Simulation summary

Crystal, Space group, System, Functional, Remark, Result
hexagonal Sc2AlO, P63/mmc, -, r2SCAN+rVV10, -, DOS near EF (about ±0.2 eV) 0.415 states/eV per atom
cubic LaPd2, Fd-3m, -, PBEsol+SOC, -, DOS near EF (about ±0.2 eV) 0.460 states/eV per atom
tetragonal Ba2IrZnN, P4/mmm, "+2% uniaxial strain along [110], other dimensions held", r²SCAN, -, "DOS near EF (about ±0.2 eV) 0.459 states/eV per atom; elastic strain energy 2.131 meV per atom; uniaxial stress (+ tensile, − compressive) 1.297 GPa"
BaCu3O4, Cmmm, -, LDA, -, DOS near EF (about ±0.2 eV) 0.412 states/eV per atom; largest atomic spin magnetic moment 0.000 μB
rhombohedral Cd5SSe2Te2, R3m, -, r2SCAN+SOC, -, DOS near EF (about ±0.2 eV) 0.162 states/eV per atom
cubic AgCu4Sn, F-43m, -, optB86b-vdW, -, DOS near EF (about ±0.2 eV) 0.395 states/eV per atom
tetragonal Y3ZnAl2, P4/mmm, on the lattice of Sc3ZnAl2, r²SCAN, -, DOS near EF (about ±0.2 eV) 0.398 states/eV per atom; polarization-averaged intraband plasma energy 3.087 eV; Drude ħω_p (ab-plane component) 3.159 eV; c-axis Drude plasma frequency 2.938 eV; direction-averaged ρλ 23.75 10⁻¹⁶ Ω m²; ρ0λ within the basal plane 21.89 10⁻¹⁶ Ω m²
MnGa2Al6, P-62m, -, PBEsol+SOC, doubtful, DOS near EF (about ±0.2 eV) 0.323 states/eV per atom
cubic Cu2O, Fm-3m, -, HSE06, -, DOS near EF (about ±0.2 eV) 0.615 states/eV per atom; Fermi velocity averaged over the Fermi surface 1.108 10⁵ m/s
orthorhombic Nb2IrCo5, Amm2, -, HSE06, -, DOS near EF (about ±0.2 eV) 0.376 states/eV per atom
orthorhombic Mo2IrNi, Pmm2, -, r²SCAN, -, DOS near EF (about ±0.2 eV) 0.720 states/eV per atom; Fermi velocity averaged over the Fermi surface 4.111 10⁵ m/s; polarization-averaged intraband plasma energy 5.467 eV; direction-averaged ρλ 8.400 10⁻¹⁶ Ω m²
Cu2Ga3, P-3m1, +0.75% uniaxial strain along [0001], r²SCAN, -, "DOS near EF (about ±0.2 eV) 0.352 states/eV per atom; elastic strain energy 0.493 meV per atom; uniaxial stress (+ tensile, − compressive) 1.067 GPa"
rhombohedral Ca2AgZn3, R-3m, -, r2SCAN+SOC, -, DOS near EF (about ±0.2 eV) 0.469 states/eV per atom
hexagonal Ta4InC2P, P-6m2, -, optB88-vdW, -, DOS near EF (about ±0.2 eV) 0.393 states/eV per atom
monoclinic TaNbGe3As, Cm, -, SOGGA, -, DOS near EF (about ±0.2 eV) 0.515 states/eV per atom
orthorhombic Cu2MnGeS2Te2, Fmm2, -, GGA-PBEsol, -, DOS near EF (about ±0.2 eV) 0.288 states/eV per atom; near-EF spin polarization 14.49 %; largest atomic spin magnetic moment 3.834 μB
tetragonal Sc2Si, P4/nmm, -, GGA-PBEsol, -, DOS near EF (about ±0.2 eV) 0.854 states/eV per atom; polarization-averaged intraband plasma energy 2.554 eV; Drude ħω_p (ab-plane component) 2.636 eV; c-axis Drude plasma frequency 2.383 eV; direction-averaged ρλ 19.27 10⁻¹⁶ Ω m²; ρ0λ within the basal plane 17.29 10⁻¹⁶ Ω m²
rhombohedral Zr2GeC, R-3m, -, HSEsol, -, DOS near EF (about ±0.2 eV) 0.371 states/eV per atom; Fermi velocity averaged over the Fermi surface 6.014 10⁵ m/s
beta-ZrSi, Cmcm, "+2.4% uniaxial strain along [010], other dimensions held", r2SCAN+SOC, -, "DOS near EF (about ±0.2 eV) 0.276 states/eV per atom; Fermi velocity averaged over the Fermi surface 5.182 10⁵ m/s; elastic strain energy 10.00 meV per atom; uniaxial stress (+ tensile, − compressive) 7.315 GPa"
tetragonal HfPtAu2, P4/mmm, -, HSE06, -, DOS near EF (about ±0.2 eV) 0.681 states/eV per atom; Fermi velocity averaged over the Fermi surface 4.155 10⁵ m/s; G_VRH 5.79 GPa; Young's modulus E in the Hill approximation 17.19 GPa; C11 197.5 GPa; C12 188.3 GPa
cubic CoCu4Sn, F-43m, -, HSEsol, not the ground state, DOS near EF (about ±0.2 eV) 0.358 states/eV per atom; near-EF spin polarization -11.12 %; G_VRH 44.60 GPa; Young's modulus E in the Hill approximation 119.5 GPa; C11 178.0 GPa; C12 97.19 GPa
tetragonal TaCu2Al, P4/mmm, -, LDA, -, DOS near EF (about ±0.2 eV) 0.486 states/eV per atom; Fermi velocity averaged over the Fermi surface 5.896 10⁵ m/s; G_VRH 72.59 GPa; Young's modulus E in the Hill approximation 192.1 GPa; C11 235.5 GPa; C12 160.9 GPa
cubic LuCu4In, F-43m, +2.4% biaxial strain in the (001) plane, GGA-PBEsol, -, DOS near EF (about ±0.2 eV) 0.117 states/eV per atom; elastic strain energy 9.999 meV per atom; average in-plane stress (tensile positive) 4.376 GPa
tetragonal VIr, -, +1.8% shear strain between [110] and [001], r²SCAN, -, DOS near EF (about ±0.2 eV) 1.033 states/eV per atom; Fermi velocity averaged over the Fermi surface 4.562 10⁵ m/s; elastic strain energy 2.240 meV per atom; shear stress 2.891 GPa
BeCdSn2Bi4, I-4, -, r2SCAN+rVV10+SOC, -, DOS near EF (about ±0.2 eV) 0.115 states/eV per atom
CoGe2, I4/mcm, -, HSE06, -, DOS near EF (about ±0.2 eV) 0.276 states/eV per atom
HfPd5Al, P4/mmm, -, r²SCAN, -, DOS near EF (about ±0.2 eV) 0.169 states/eV per atom
CuGaSe2, P63/mmc, -, GGA-PBEsol, -, DOS near EF (about ±0.2 eV) 0.086 states/eV per atom; G_VRH 12.15 GPa; Young's modulus E in the Hill approximation 34.14 GPa; C11 70.73 GPa; C12 37.06 GPa; C13 39.07 GPa
Nb2Pt, I4/mcm, at 3 GPa, r²SCAN, -, DOS near EF (about ±0.2 eV) 0.864 states/eV per atom
L12 CrPd3, -, -, rSCAN, not the ground state, DOS near EF (about ±0.2 eV) 1.427 states/eV per atom; Fermi velocity averaged over the Fermi surface 2.549 10⁵ m/s; near-EF spin polarization 53.76 %; largest atomic spin magnetic moment 3.447 μB
tetragonal LaZnSi, I41md, -, LDA, -, DOS near EF (about ±0.2 eV) 0.752 states/eV per atom
orthorhombic Nb3Cr, Immm, -, GGA-PBEsol, -, DOS near EF (about ±0.2 eV) 1.081 states/eV per atom; Fermi velocity averaged over the Fermi surface 4.170 10⁵ m/s; G_VRH 23.17 GPa; Young's modulus E in the Hill approximation 66.88 GPa; ν (Hill average) 0.443; polycrystalline P-wave velocity 5.138 km s⁻¹